Simulation summary

crystal; space group; system; functional; lattice contribution to the c-axis thermal conductivity at 450 K from Boltzmann transport theory at the r2SCAN level [W/m·K]
Ga₂Ag₂Te₃Se; C2, #5; temperature: 450; r2SCAN+rVV10; 0.70